cubic calcium metasilicate perovskite (No. 221), substitutional iridium on the silicon site, 1 of 7 replaced
functional: BLYP
calculated largest gap near E_F: 2.550 eV
calculated occupied-unoccupied gap: 0.000 eV

Mo9W2 (No. 12)
functional: SevenNet-l3i5 (machine-learned potential)
remark: without LO-TO splitting
highest optical phonon frequency at Γ: 208 cm-1

Cu5Ru (No. 12)
functional: PBEsol
elastic Debye temperature θ_D: 386.2 K

Al7Cu2Sc3 (No. 12), substitutional germanium on the aluminum site (6-fold site), 1 of 21 replaced
functional: r²SCAN
density of states N(E) averaged over approximately E_F ± 0.4 eV: 0.365 states/eV per atom

CaMg5Ag2 (Immm), (010) surface, 8.7 Å film
functional: r²SCAN+D3(BJ)-ATM
E_surf: 0.90 J/m²

PdCrAs(010) (No. 62), 7.5-Å-thick slab
functional: r²SCAN+rVV10
density of states N(E) averaged over approximately E_F ± 0.2 eV: 0.510 states/eV per atom
electron spin polarization in an energy window around E_F: 18.40 %
largest atomic spin magnetic moment: 3.589 Bohr magnetons

calcium chloride (No. 60), substitutional bismuth on the calcium site, 1 of 8 replaced
functional: r²SCAN
total spin moment per cell: 1 Bohr magnetons
largest atomic spin magnetic moment: 0.438 Bohr magnetons

Ga2Fe6B (No. 157), neutral missing iron atom (9-fold site), 27-atom supercell, elemental reference states
functional: r²SCAN
ΔE_f: 1.27 eV